Calculated properties

Within LAK on r2SCAN geometries, an O atom (bonded to 2 Ga and 1 Zn; 3.08 Å from the defect) at interstitial H (charge -1; as H on metal; nearest metals Zn at 1.7 Å, Ga at 1.7 Å, Zn at 2.6 Å, Ga at 3.2 Å and In at 3.3 Å) in amorphous indium gallium zinc oxide with an atomic ratio of In:Ga:Zn = 1:1:2 (remark: such values missed their lab check; a learned potential made the glass; usually not the lowest form at this charge; includes a lasting rearrangement of the glass) is found to have an oxygen-17 quadrupolar coupling C_Q of 5.20 MHz. Within r²SCAN, an O atom (bonded to 2 In and 1 Ga; 3.18 Å from the defect) at interstitial H (charge -1; as H on metal; nearest metals Zn at 1.6 Å, In at 2.4 Å, Ga at 2.9 Å, In at 3.0 Å and In at 3.0 Å) in amorphous indium gallium zinc oxide with an atomic ratio of In:Ga:Zn = 4:1:1 (remark: such values missed their lab check; a learned potential made the glass; usually not the lowest form at this charge) is found to have an oxygen-17 quadrupolar coupling C_Q of 3.52 MHz and an asymmetry parameter of the nuclear quadrupole interaction of 0.44. An O atom (bonded to 2 Ga and 1 Zn; 2.90 Å from the defect) at an O vacancy holding one H (charge +1; as H on metal; the missing O was bonded to 3 Ga; nearest metals Ga at 1.9 Å, Ga at 2.4 Å, Ga at 2.8 Å, Zn at 2.9 Å and Zn at 3.4 Å) in Ga-Zn-O in the amorphous phase (Ga:Zn at. ratio 1:1) was studied in HSE06 on r2SCAN geometries (remark: such values missed their lab check; a learned potential made the glass), where its oxygen-17 quadrupolar coupling C_Q equals 4.95 MHz. An O atom (bonded to 1 Ga and 2 Zn; 2.88 Å from the defect) at an O vacancy holding two H (charge +2; as one H on metal and a hydroxyl; the missing O was bonded to 1 Ga and 3 Zn; nearest metals Ga at 1.7 Å, Zn at 2.1 Å, Zn at 2.1 Å, Zn at 2.3 Å and Zn at 3.4 Å) in amorphous Ga-Zn oxide (Ga:Zn = 1:5) was studied in HSE06 on r2SCAN geometries (remark: such values missed their lab check; a learned potential made the glass), where its oxygen-17 quadrupolar coupling C_Q equals 3.89 MHz. An O atom (bonded to 3 Ga; 3.35 Å from the defect) at interstitial H (charge -1; as a hydroxyl; nearest metals Zn at 2.3 Å, Zn at 2.4 Å, Ga at 2.6 Å, Zn at 2.8 Å and Ga at 3.1 Å) in amorphous indium gallium zinc oxide with an atomic ratio of In:Ga:Zn = 1:2:1 was studied in LAK on r2SCAN geometries (remark: such values missed their lab check; a learned potential made the glass; metals trap two of the electrons, and in HSE06 such forms are almost never as stable as charge +1), where its oxygen-17 quadrupolar coupling C_Q equals 5.38 MHz. An O atom (bonded to 1 In and 2 Ga at 1.91 to 2.10 Å) in In-Ga-O in the amorphous phase (In:Ga at. ratio 1:2) (defect-free, quenched sample 7) was studied in HSE06 on r2SCAN geometries (remark: such values missed their lab check; a learned potential made the glass), where its oxygen-17 quadrupolar coupling C_Q equals 5.76 MHz. An O atom (bonded to 2 In and 1 Ga; 3.27 Å from the defect) at an O vacancy (charge 0; the missing O was bonded to 2 In, 1 Ga and 1 Zn; nearest metals Zn at 1.5 Å, Ga at 1.7 Å, In at 2.2 Å, In at 2.7 Å and In at 3.2 Å) in amorphous In-Ga-Zn oxide (In:Ga:Zn = 3:2:1) was studied in r²SCAN (remark: such values missed their lab check; a learned potential made the glass), where its oxygen-17 quadrupolar coupling C_Q equals 3.89 MHz and its asymmetry parameter of the nuclear quadrupole interaction equals 0.49. An O atom (bonded to 2 In and 1 Ga at 1.79 to 2.12 Å) in In-Ga-O in the amorphous phase (In:Ga at. ratio 1:1) (defect-free, quenched sample 5) was studied in HSE06 on r2SCAN geometries (remark: such values missed their lab check; a learned potential made the glass), where its oxygen-17 quadrupolar coupling C_Q equals 5.87 MHz. Within HSE06 on r2SCAN geometries, an O atom (of a hydroxyl; neighbours Ga at 1.99 Å (which has 5 O), Ga at 2.18 Å (6 O), In at 2.25 Å (6 O); H at 0.967 Å; 0.97 Å from the defect) at interstitial H (charge -1; as a hydroxyl; nearest metals Ga at 2.4 Å, Ga at 2.7 Å, In at 2.7 Å, Ga at 2.8 Å and In at 3.2 Å) in In-Ga-O in the amorphous phase (In:Ga at. ratio 1:5) (remark: such values missed their lab check; a learned potential made the glass; it may ionize in a larger cell; metals trap two of the electrons, and in HSE06 such forms are almost never as stable as charge +1) is found to have an oxygen-17 quadrupolar coupling C_Q of -6.67 MHz and an asymmetry parameter of the nuclear quadrupole interaction of 0.46. Within LAK on r2SCAN geometries, an O atom (bonded to 1 In, 2 Ga and 1 Zn; 3.31 Å from the defect) at an O vacancy (charge 0; the missing O was bonded to 1 In, 1 Ga and 1 Zn; nearest metals Ga at 1.5 Å, In at 1.8 Å, Zn at 2.5 Å, Ga at 3.3 Å and Ga at 3.5 Å) in amorphous indium gallium zinc oxide with an atomic ratio of In:Ga:Zn = 1:4:1 (remark: such values missed their lab check; a learned potential made the glass) is found to have an oxygen-17 quadrupolar coupling C_Q of 1.63 MHz. Within r²SCAN, an O atom (bonded to 1 Ga and 2 Zn; 2.88 Å from the defect) at interstitial H (charge -1; as H on metal; nearest metals Zn at 1.6 Å, Zn at 1.7 Å, Ga at 2.5 Å, Zn at 2.9 Å and Zn at 2.9 Å) in amorphous Ga-Zn oxide (Ga:Zn = 1:2) (remark: such values missed their lab check; a learned potential made the glass; usually not the lowest form at this charge; includes a lasting rearrangement of the glass) is found to have an oxygen-17 quadrupolar coupling C_Q of 4.67 MHz and an asymmetry parameter of the nuclear quadrupole interaction of 0.20. An O atom (bonded to 2 Ga and 1 Zn; 3.25 Å from the defect) at interstitial H (charge -1; as a hydroxyl; nearest metals Ga at 2.3 Å, Ga at 2.4 Å, Ga at 2.4 Å, Zn at 2.7 Å and Ga at 3.1 Å) in Ga-Zn-O in the amorphous phase (Ga:Zn at. ratio 5:1) was studied in HSE06 on r2SCAN geometries (remark: such values missed their lab check; a learned potential made the glass; metals trap two of the electrons; includes a lasting rearrangement of the glass), where its oxygen-17 quadrupolar coupling C_Q equals 5.63 MHz. Within r²SCAN, an O atom (bonded to 2 In and 2 Zn; 3.68 Å from the defect) at an O vacancy holding two H (charge 0; as two H on metals; the missing O was bonded to 3 In; nearest metals In at 1.9 Å, In at 2.3 Å, In at 2.4 Å, Zn at 3.2 Å and Zn at 3.3 Å) in amorphous In-Zn oxide (In:Zn = 1:1) (remark: such values missed their lab check; a learned potential made the glass; includes a lasting rearrangement of the glass) is found to have an oxygen-17 quadrupolar coupling C_Q of -1.33 MHz and an asymmetry parameter of the nuclear quadrupole interaction of 0.64. An O atom (neighbours Ga at 1.84 Å (which has 4 O), Zn at 1.87 Å (4 O), In at 2.12 Å (5 O); 3.0 Å from the defect) at interstitial H (charge -1; as H on metal; nearest metals In at 1.8 Å, In at 2.8 Å, Zn at 2.9 Å, Ga at 3.2 Å and In at 3.2 Å) in amorphous indium gallium zinc oxide with an atomic ratio of In:Ga:Zn = 10:1:1 was studied in LAK on r2SCAN geometries (remark: such values missed their lab check; a learned potential made the glass; usually not the lowest form at this charge; includes a lasting rearrangement of the glass), where its oxygen-17 quadrupolar coupling C_Q equals 4.27 MHz and its asymmetry parameter of the nuclear quadrupole interaction equals 0.29. Within HSE06 on r2SCAN geometries, an O atom (neighbours Ga at 1.87 Å (which has 5 O), Zn at 1.88 Å (4 O), Zn at 1.90 Å (5 O); 3.7 Å from the defect) at an O vacancy holding one H (charge +1; as H on metal; the missing O was bonded to 1 In and 3 Zn; nearest metals Zn at 1.9 Å, Zn at 2.3 Å, Zn at 2.5 Å, In at 2.8 Å and Zn at 3.8 Å) in amorphous indium gallium zinc oxide with an atomic ratio of In:Ga:Zn = 2:1:2 (remark: such values missed their lab check; a learned potential made the glass) is found to have an oxygen-17 quadrupolar coupling C_Q of 4.55 MHz and an asymmetry parameter of the nuclear quadrupole interaction of 0.34. Within HSE06 on r2SCAN geometries, an O atom (bonded to 2 In and 1 Ga at 1.93 to 2.13 Å) in In-Ga-O in the amorphous phase (In:Ga at. ratio 2:1) (defect-free, quenched sample 8) (remark: such values missed their lab check; a learned potential made the glass) is found to have an oxygen-17 quadrupolar coupling C_Q of 5.86 MHz. An O atom (of a hydroxyl; neighbours Ga at 1.91 Å (which has 5 O), Zn at 1.94 Å (4 O); H at 0.975 Å; 0.97 Å from the defect) at interstitial H (charge +1; as a hydroxyl; nearest metals Zn at 2.3 Å, Ga at 2.4 Å, Ga at 2.9 Å, Zn at 3.0 Å and Ga at 3.1 Å) in Ga-Zn-O in the amorphous phase (Ga:Zn at. ratio 2:1) was studied in LAK on r2SCAN geometries (remark: such values missed their lab check; a learned potential made the glass; includes a lasting rearrangement of the glass), where its oxygen-17 quadrupolar coupling C_Q equals 6.95 MHz and its asymmetry parameter of the nuclear quadrupole interaction equals 0.80. An O atom (bonded to 3 In; 2.97 Å from the defect) at an O vacancy holding one H (charge -1; as H on metal; the missing O was bonded to 2 In, 1 Ga and 1 Zn; nearest metals In at 1.7 Å, Zn at 2.2 Å, Ga at 2.3 Å, In at 3.1 Å and Ga at 3.4 Å) in amorphous indium gallium zinc oxide with an atomic ratio of In:Ga:Zn = 2:3:1 was studied in HSE06 on r2SCAN geometries (remark: such values missed their lab check; a learned potential made the glass; it may ionize in a larger cell; metals trap two of the electrons, and in HSE06 such forms are almost never as stable as charge +1), where its oxygen-17 quadrupolar coupling C_Q equals 4.90 MHz. Within r²SCAN, an O atom (bonded to 2 In and 2 Zn; to 2 In, 1 Ga and 1 Zn without the defect; 2.41 Å from the defect) at interstitial H (charge +1; as a hydroxyl; nearest metals Zn at 2.5 Å, In at 2.6 Å, Zn at 2.7 Å, Ga at 2.9 Å and Zn at 2.9 Å) in amorphous In-Ga-Zn oxide (In:Ga:Zn = 2:1:1) (remark: such values missed their lab check; a learned potential made the glass; includes a lasting rearrangement of the glass) is found to have an oxygen-17 quadrupolar coupling C_Q of -0.60 MHz and an asymmetry parameter of the nuclear quadrupole interaction of 0.61. An O atom (bonded to 2 Ga and 1 Zn; 2.88 Å from the defect) at an O vacancy holding one H (charge -1; as H on metal; the missing O was bonded to 2 Ga and 1 Zn; nearest metals Ga at 1.6 Å, Zn at 1.7 Å, Ga at 1.9 Å, Ga at 2.9 Å and Zn at 3.4 Å) in amorphous indium gallium zinc oxide with an atomic ratio of In:Ga:Zn = 1:3:2 was studied in r²SCAN (remark: such values missed their lab check; a learned potential made the glass; it may ionize in a larger cell; metals trap two of the electrons, and in HSE06 such forms are almost never as stable as charge +1), where its oxygen-17 quadrupolar coupling C_Q equals 5.86 MHz and its asymmetry parameter of the nuclear quadrupole interaction equals 0.54. An O atom (bonded to 3 Ga; 2.31 Å from the defect) at an O vacancy holding one H (charge +1; as H on metal; the missing O was bonded to 3 Ga; nearest metals Ga at 1.9 Å, Ga at 2.2 Å, Ga at 2.6 Å, Ga at 2.7 Å and Ga at 2.9 Å) in am-Ga2O3 was studied in r²SCAN (remark: such values missed their lab check; a learned potential made the glass), where its oxygen-17 quadrupolar coupling C_Q equals 5.14 MHz and its asymmetry parameter of the nuclear quadrupole interaction equals 0.46. An O atom (bonded to 1 In and 3 Zn at 1.99 to 2.19 Å) in amorphous In-Zn oxide (In:Zn = 1:5) (defect-free, quenched sample 3) was studied in HSE06 on r2SCAN geometries (remark: such values missed their lab check; a learned potential made the glass), where its oxygen-17 quadrupolar coupling C_Q equals -3.05 MHz. Within r²SCAN, an O atom (bonded to 1 Ga and 2 Zn; 3.26 Å from the defect) at an O vacancy (charge 0; the missing O was bonded to 4 Zn; nearest metals Zn at 1.6 Å, Zn at 1.8 Å, Zn at 1.8 Å, Zn at 2.9 Å and Zn at 3.1 Å) in amorphous indium gallium zinc oxide with an atomic ratio of In:Ga:Zn = 1:3:6 (remark: such values missed their lab check; a learned potential made the glass) is found to have an oxygen-17 quadrupolar coupling C_Q of 2.83 MHz and an asymmetry parameter of the nuclear quadrupole interaction of 0.48. An O atom (bonded to 1 In, 1 Ga and 1 Zn; 2.40 Å from the defect) at an O vacancy (charge +2; the missing O was bonded to 2 In and 1 Ga; nearest metals Ga at 2.1 Å, In at 2.2 Å, In at 2.3 Å, In at 3.1 Å and Zn at 3.4 Å) in amorphous In-Ga-Zn oxide (In:Ga:Zn = 3:1:1) was studied in r²SCAN (remark: such values missed their lab check; a learned potential made the glass), where its oxygen-17 quadrupolar coupling C_Q equals 5.47 MHz and its asymmetry parameter of the nuclear quadrupole interaction equals 0.07.